Calculated properties

CrP4 [C2/c, #15] / HSEsol / Debye temperature (ΘD): 613 K
mullite-type PbAlO(BO3) / rVV10, Reuss's bound, as under hydrostatic pressure / bulk modulus: 77 GPa